Calculated properties

At the transition-state theory on optB88-vdW//r2SCAN+rVV10 (no better than guessing on published processes) level, the initial uptake of bis(ethylcyclopentadienyl)ruthenium after the inhibitor hexanethiol (100 Pa; a full layer wherever it stays) on bare Cu(111) vs. methylated a-SiO2 as a SiOCH model (2.8 nm⁻² Si-CH3, 1.4 nm⁻² OH) (precursor at 10 Pa) (remark: r2SCAN+rVV10 missed its lab check on sticking probabilities; first steps on ideal surfaces, not a film's selectivity; one patch of a glass that a learned potential made; the slab may have a lower form; this approach missed its lab check on selectivity; uptake on Cu(111) is rough; uptake on SiOCH may be too high) shows a log10[uptake rate on Cu(111) / uptake rate on SiOCH] at 250 °C of -38.4.